r2SCAN run on oxygen vacancy (V_O) in amorphous indium gallium zinc oxide with In:Ga:Zn = 1:1:4, mean over O sites bonded to 2 In + 1 Ga + 1 Zn (remark: a learned potential made the glass; not checked against measurements) finished: relative site energy versus the average O site (q = +2) = 0.00 eV
r2SCAN ΔSCF on HSE06 geometries run on simulation model 2 of a non-crystalline SiO₂ layer over non-crystalline InGaZnO₄, Si atom (bonded to 1 H at 1.47 Å and 3 O at 1.61 to 1.64 Å; bonded to the added H; 3.4 Å into the amorphous SiO2 from the interface) at an O vacancy with added H (charge +1; 2.8 Å into the amorphous SiO2 from the interface) in a stack (remark: atoms' shifts narrowly missed their lab check; one small model of the interface; atoms move off their sites; the frozen core made Si's shifts 12% too large in test molecules) finished: Si 2p BE shift vs. the same atom without the defect = 0.92 eV